DFT results

With r²SCAN + T-matrix, we obtain for interstitial silicon (Si_{i}) in c-BN (neutral charge state) (remark: not checked against measurements) a ν_res for phonon scattering of 5.4 THz. With PBEsol (partly with r²SCAN force constants) + T-matrix, we obtain for niobium replacing zinc (Nb_{Zn}) in GaInZnO4 in R3m (ordered structure, +3 charge state) (remark: not checked against measurements; the defect's scattering is probably a little low; a weak resonance can come from the cell's size; the real, disordered material conducts heat much less well) a ν_res for phonon scattering of 1.9 THz. With r²SCAN + T-matrix, we obtain for gallium replacing silicon (Ga_{Si}) in 4H-SiC (polytype 4H, h site of the Si sublattice, defect charge -1) (remark: not checked against measurements; the defect's scattering is probably a little low; a weak resonance can come from the cell's size) a ν_res for phonon scattering of 5.8 THz. With HSE06 (partly with r²SCAN force constants) + T-matrix, we obtain for F on Si's site in diamond cubic Si in Fd-3m (charge +1, F relaxed off the site) (remark: not checked against measurements; from a small supercell, whose images affect the defect strongly; rough, as an atom is too loosely held to be harmonic; rough, as it relaxed to another structure than r2SCAN's; that move may be an artifact of one k-point; rough, as its distortion may be an artifact of one k-point) a ν_res for phonon scattering of 1.2 THz.